DFT results

Within HSE, Ca2NBr in R-3m, #166 is found to have a formation energy from the elements of -1.46 eV per atom.
RaBaW2O8 in I-4, #82 was studied in HSE, where its magnetization M equals 0.00 Bohr magnetons per atom.
Within r²SCAN with spin-orbit coupling in second variation, elpasolite Rb2KFeF6 is found to have an orbital contribution μL to the moment of the most magnetic atom in r²SCAN of 0.008 μB.
Within r²SCAN, ordered Sr0.5Ca0.5CuN in P-4m2, #115 is found to have a magnetization M of 0.00 Bohr magnetons per atom.
Within r²SCAN+rVV10, ThCCl in C2/m, #12 is found to have a density of 7.14 g/cm³, an energy relative to the most stable decomposition products of -74 meV per atom, an atomization energy per atom of 6.61 eV per atom and a density of states at the Fermi level of 0.37 per eV per atom.
Within GW (G₀W₀@r²SCAN), Ba2ZnAs2 in Ibam, #72 is found to have a theoretical energy band gap of 1.40 eV.
NbVO4 in P212121, #19 was studied in HSE06+D3, where its max. atomic moment equals 1.51 μB, its magnetic polarization J equals 0.35 T and its energy advantage of parallel spin alignment over the best alternative arrangement equals 6 meV per magnetic atom.
Fe2O2F in C2/c, #15 was studied in r²SCAN+rVV10, where its magnetization M equals 0.00 Bohr magnetons per atom.
CoAlO3 in R-3, #148 was studied in r²SCAN+U, where its theoretical energy band gap equals 3.12 eV.
BaZrO3 in Pm-3m was studied in r²SCAN, where its density equals 6.18 g/cm³, its energy relative to the most stable decomposition products equals -69 meV per atom and its atomization energy per atom equals 6.85 eV per atom. Measurements on BaZrO3 (perovskite type, Pm-3m) find a density of 6.232 g/cm³ (X-ray cell volume).
Within r²SCAN, CoNiBe6 in P4/mmm, #123 is found to have a max. atomic moment of 0.92 μB, a magnetic polarization J of 0.00 T, an absolute value of the spin polarization at EF of 0.0 % and an energy advantage of parallel spin alignment over the best alternative arrangement of -28 meV per magnetic atom.
HfCuSn in P63mc, #186 was studied in r²SCAN, where its G equals 65.9 GPa and its modulus of elasticity in tension equals 166 GPa.
Within r²SCAN, CaYAlO4 in Cmcm, #63 is found to have a formation energy from the elements of -3.49 eV per atom.
CsPb2I5 in I4/mcm, #140 was studied in r²SCAN+rVV10, where its magnetization M equals 0.00 Bohr magnetons per atom.
Within r²SCAN, zircon-type ScPO4 is found to have a magnetization M of 0.00 Bohr magnetons per atom.
Within GGA-PBE, Ti3O4 in I4/mmm, #139 is found to have a formation energy from the elements of -2.76 eV per atom.